| Compound | Symmetry | Method | Mean atomic volume [Å³ per atom] |
|---|---|---|---|
| Pb2ZrSnO6 | P4mm, tetragonal | DFT (PBEsol) | 14.1 |